formula	symmetry	case	functional	Seebeck coefficient at 300 K (doping 1e+18 per cm³) [μV/K]	Seebeck coefficient at 300 K (doping 1e+19 per cm³) [μV/K]	Seebeck coefficient at 300 K (doping 1e+20 per cm³) [μV/K]
Cd3BeS4 (cadmium beryllium sulfide)	I-42m	free carriers (electrons)	HSE06 with spin–orbit coupling	-296	-123	-32